Simulation summary

formula & symmetry & case & theory & remark & static dielectric constant \\
\hline
monoclinic LaTe$_2$ & C2/m, #12 & uniaxial strain ε = -0.75% along [100] & r2SCAN & doubtful & 23.5 \\
monoclinic CaCdAl$_8$O$_{14}$ & C2, #5 & uniaxial strain ε = +1.5% along [010] & r2SCAN & - & 9.7 \\
monoclinic Cu$_2$Al$_2$S$_3$Te & C2, #5 & (100) plane strained biaxially by +0.75% & r2SCAN & - & 8.8 \\
monoclinic CaPbCdO$_2$I$_2$ & Cm, #8 & - & r2SCAN & - & 15.4 \\
GaAl5P5As & Cm & - & PBEsol & - & 11.1 \\
monoclinic BaSr$_2$La$_3$N$_3$O$_3$ & Cm, #8 & - & r2SCAN & - & 41.6 \\
tetragonal KNa$_4$CuO$_2$Se & P4/mmm, #123 & uniaxial strain ε = -1.5% along [001] & PBEsol & - & 7.9 \\
tetragonal BrCl5Cs2Po & I4mm & +1% biaxial strain in the (100) plane & r2SCAN & - & 7.0 \\
rhombohedral Ag$_2$SrCdCl$_6$ & R3, #146 & - & PBEsol & - & 9.3 \\
cubic Ba$_2$SrWO$_6$ & Fm-3m, #225 & cell parameters taken from Ba$_2$SrSeO$_6$ & PBEsol & - & 82.4 \\
cubic HfV$_2$O$_7$ & Pa-3, #205 & - & PBEsol & - & 15.2 \\
orthorhombic Na$_2$ZnSiS$_2$Se$_2$ & Fmm2, #42 & - & r2SCAN & - & 7.1 \\
cubic AgCaCoH$_6$ & F-43m, #216 & - & LDA & - & 11.6 \\
Fr2PIBr4 & I4mm & - & PBEsol & - & 8.7 \\
Cs2SeCl4Br2 & I4/mmm & +1.5% biaxial strain in the (001) plane & PBEsol & - & 7.8 \\
monoclinic Lu$_2$Si$_2$O$_7$ & C2/m, #12 & +3% biaxial strain parallel to (100), zero out-of-plane strain & r2SCAN & - & 9.2 \\